Computed values

MgNi2Ga in Fm-3m by r²SCAN -> V/N 12.5 Å³ per atom
rhombohedral NbTi2Hf2N5 in #166 by GAM -> DOS near EF (about ±0.2 eV) 0.376 states/eV per atom
orthorhombic Cu5Ni in #65, under an applied pressure of 10 GPa by HISS -> V/N 10.9 Å³ per atom
orthorhombic ScCsTe2 in #40, at the lattice parameters of CsAlTe2 by HSE -> theoretical VBM–CBM gap 2.11 eV